Crystal & Symmetry & Case & Method & Remark & Result \\
\hline
MgCd4Se5 & I-4 & Se vacancy, site 2c at 0 0.5 0.25 & r²SCAN+rVV10 with HSE06 band edges & further charges may be stable & zero-phonon line for electron capture in charge state +1 1.27 eV; E_rel (e⁻ capture at q = +1) 0.94 eV; mean phonon energy ħω for electron capture at q = +1 10 meV; S (Huang–Rhys, lower bound) for e⁻ capture at q = +1 92.1; classical barrier for nonradiative electron capture in the +1 charge state 0.03 eV \\
wurtzite GaN & P63mc & Fe on Ga's site & r²SCAN with HSE06 band edges & - & zero-phonon line for electron capture in charge state +1 2.67 eV; E_rel (e⁻ capture at q = +1) 0.41 eV; mean phonon energy ħω for electron capture at q = +1 76 meV; S (Huang–Rhys, lower bound) for e⁻ capture at q = +1 5.5; classical barrier for nonradiative electron capture in the +1 charge state 3.07 eV; PL peak position for radiative electron capture by the +1 charge state 2.25 eV \\